DFT results

Rb₂NaZnCl₅ (space group #36) by HSE06 -> calculated direct gap E_g^dir 4.71 eV, bandgap calculated with spin–orbit coupling (SOC) 4.70 eV
C₃₀H₄₀N₂O₂S₄ (space group #2) by r2SCAN+rVV10 -> energy separation between the two highest valence bands 0.89 eV
Rb₃(B₁₂H₁₂)Br (space group #166) by r²SCAN -> electron eff. mass (ab plane) 0.42 m₀, electron effective mass along c 0.49 m₀
Mn3Pd5 (space group Cmmm) by r²SCAN -> atomic volume 14.8 Å^3/atom
Ni₂AuAl₂ (space group #127) by r²SCAN -> modulus of rigidity 63.6 GPa, E 169 GPa, Poisson ratio 0.33, mass density 9.35 g/cm³, inverse volume compressibility 167 GPa, A_U 0.05
CsKMgH₄ (space group #63) by r²SCAN -> density of states effective mass for electrons 1.1 m₀, effective density of states at the conduction band edge at 300 K 3e+19 cm⁻³, energy separation to the next conduction band 0.85 eV, hole mass 1.8 m₀, hole DOS effective mass 5.5 m₀, effective valence band density of states (300 K) 3.2e+20 cm⁻³
Ca₄AsSe₂Cl (space group #139) by r2SCAN+rVV10 shifted to the HSE06 gap -> calculated E_onset − E_g 0.06 eV, E_onset (direct absorption, α = 10/μm) 2.98 eV, optical absorption coefficient for vertical transitions at a wavelength of 589 nm 0.00 per μm, ideal solar cell efficiency η (thickness L = 0.5 μm, direct absorption) 16.0 %
Sc₅Te (space group #123) by r²SCAN -> ρλ along the worst axis 51.0 ×10⁻¹⁶ Ω m², current spin polarisation P 13 %
Li₂Hg₂TeO₆ (space group #12) by r²SCAN -> energy separation between the two highest valence bands 0.05 eV
Sr2Ga2Al (space group C2/m) by r²SCAN -> L* 78, redness (a*) -1, b* value -3, chroma in the CIE L*a*b* colour space 3
Na₂CdIrF₈ (space group #65) by r²SCAN -> energy above the convex hull 57 meV atom⁻¹, E_coh per atom 3.78 eV per atom, mass density 4.86 g/cm³, DFT+SOC formation energy -2.354 eV per atom
Pd2CuZn3Al3 (space group P-62m) by r²SCAN -> mean net atomic charge of Pd from Bader analysis -1.76 e, mean net atomic charge of Cu from Bader analysis -0.85 e, mean net atomic charge of Zn from Bader analysis 0.02 e, mean net atomic charge of Al from Bader analysis 1.44 e
LaYO₂ (space group #166) by r²SCAN -> shortest Y–O distance 2.17 Å, shortest La–O distance 2.47 Å
GaCr₄N₃ (space group #63) by r²SCAN -> formation energy per atom -0.66 eV per atom
Cr₂Rh₅Ir (space group #55) by r²SCAN -> atomic volume 13.6 Å^3/atom
RbAgC2 (space group P4/mmm) by r2SCAN+SOC -> bandgap (r2SCAN, SOC included) 2.72 eV
Sr3IO6 (space group R-3) by r2SCAN shifted to the HSE06 gap -> calculated E_onset − E_g 0.52 eV, E_onset (direct absorption, α = 10/μm) 3.65 eV, optical absorption coefficient for vertical transitions at a wavelength of 589 nm 0.00 per μm, ideal solar cell efficiency η (thickness L = 0.5 μm, direct absorption) 4.8 %
CaMgB₁₂ (space group #123) by r²SCAN -> zz component of the Ca electric-field-gradient tensor in its principal axis system 0.054 ×10²¹ V/m², calcium electric field gradient (EFG) asymmetry parameter 0.00, magnitude of the Ca quadrupole coupling constant 0.053 MHz, highest NQR transition frequency for Ca 0.011 MHz, zz component of the Mg electric-field-gradient tensor in its principal axis system -0.022 ×10²¹ V/m², magnesium electric field gradient (EFG) asymmetry parameter 0.00
NaBiSn2Br8 (space group P2/m) by r2SCAN+rVV10 -> energy above the convex hull 37 meV atom⁻¹, E_coh per atom 2.83 eV per atom, mass density 4.56 g/cm³, DFT+SOC formation energy -0.917 eV per atom
La₂Pt₃Zn₂ (space group #63) by r²SCAN -> imaginary part of the interband dielectric function at 0.5 eV 69, imaginary part of the interband dielectric function at 0.75 eV 44, imaginary part of the interband dielectric function at 1 eV 38, imaginary part of the interband dielectric function at 1.25 eV 34, imaginary part of the interband dielectric function at 1.5 eV 26, imaginary part of the interband dielectric function at 2 eV 17
Na₃PaSn₂Se₆ (space group #12) by r2SCAN+rVV10 shifted to the HSE06 gap -> calculated E_onset − E_g 0.37 eV, E_onset (direct absorption, α = 10/μm) 2.43 eV, optical absorption coefficient for vertical transitions at a wavelength of 589 nm 0.96 per μm, ideal solar cell efficiency η (thickness L = 0.5 μm, direct absorption) 17.7 %
Gd₄B₄O₁₁F₂ (space group #15) by r2SCAN shifted to the HSE06 gap -> index of refraction at 589 nm approximately perpendicular to the bc-plane 1.80, refractive index along the b axis at 589 nm 1.81, refractive index at 589 nm at 5° to the c axis 1.83
Mg8In5Ga (space group I-4) by r²SCAN -> ε_1 at 633 nm -32, imaginary part of the dielectric function at 633 nm 21
(NH₄)₃Zr₂(SO₄)F₉·2H₂O (space group #12) by r2SCAN+rVV10 -> m_e*[010] 31 m₀, electron m* (∥ a) 42 m₀
SmMo₆S₈ (space group #148) by r²SCAN (remark: metallic, and in good metals electrons carry most of the heat) -> B/G 1.94, compressional wave velocity 5.18 km s⁻¹, shear wave velocity 2.87 km s⁻¹, average speed of sound 3.19 km s⁻¹, Θ_D 360 K, minimum lattice thermal conductivity 0.87 W/(m·K)
LaAu₃Al₇ (space group #167) by r²SCAN -> partial DOS of La 5d states at E_F per eV and La atom 0.30, partial DOS of La 4f states at E_F per eV and La atom 0.055, partial DOS of Au 5d states at E_F per eV and Au atom 0.037, partial DOS of Al 3p states at E_F per eV and Al atom 0.16
La₂MoO₆ (space group #14) by r²SCAN -> energy above the convex hull 92 meV atom⁻¹, E_coh per atom 6.48 eV per atom, mass density 5.78 g/cm³
BaMgRhIn₂ (space group #123) by r²SCAN -> bare plasma frequency ω_pl 2.73 eV, rms band velocity at the Fermi level 3.96 ×10⁵ m/s, ρλ 29.7 ×10⁻¹⁶ Ω m², lowest plasma frequency ω_p 2.73 eV, maximum plasma energy ħω_p 2.74 eV, ρλ along the most favorable axis 29.7 ×10⁻¹⁶ Ω m²
ZrRhIrPt (space group #47) by r²SCAN -> ρλ along the worst axis 10.9 ×10⁻¹⁶ Ω m²
C₃₀H₂₈Cu₂N₆O₁₂ (space group #2) by r2SCAN+rVV10 -> carbon 2p occupation number per atom 2.6, centroid of the occupied C 2p PDOS (E_VBM = 0) -5.61 eV, oxygen 2p occupation number per atom 4.8, centroid of the occupied O 2p PDOS (E_VBM = 0) -3.86 eV
Sr2GdSbO6 (space group P21/c) by r²SCAN -> stiffness matrix element C11 227 GPa, stiffness matrix element C12 115 GPa, stiffness matrix element C13 86.1 GPa, stiffness matrix element C22 230 GPa, stiffness matrix element C23 78.2 GPa, stiffness matrix element C33 259 GPa
K2HgF6 (space group P-3m1) by r²SCAN -> density of states effective mass for electrons 9.7 m₀, effective density of states at the conduction band edge at 300 K 7.6e+20 cm⁻³, spacing of the two lowest conduction bands in the spin channel of the CBM 0.09 eV, hole mass 5.0 m₀, hole DOS effective mass 10 m₀, effective valence band density of states (300 K) 8.1e+20 cm⁻³